Calculated properties

## Al3Ta3N8 in P-6
DFT-PBE results
formation energy: -1.2 eV/atom

## ordered Sn0.5Si0.5O2 in Cmmm, under biaxial strain of +0.5% in the (001) plane
GW (G₀W₀@PBE) results
calculated smallest direct gap: 4.040 eV

## Zn2ZrGeO6 in R3
DFT-PBE results
volume: 11 Å³/atom

## AgAl3 in Cmmm
DFT-r2SCAN results
density: 4.816 g/cm³
mean distance to the nearest neighbour: 2.807 Å
lattice constant a: 5.614 Å
lattice constant b: 7.946 Å
lattice constant c: 2.919 Å
mean distance from the Al site to its 12 nearest neighbours: 2.845 Å

## rock-salt YN
MACE-MPA-0 (machine-learned potential) results
bulk modulus: 158 GPa

## Pb2FeSe2Te in P3m1
vdW-DF-cx results
formation energy: -0.2 eV/atom

## Sr2CaTi2O7 in I4mm
SevenNet-0 (machine-learned potential) results
formation energy: -3.1 eV/atom

## SnSb in P6/mmm
vdW-DF-cx results
formation energy: 0.0 eV/atom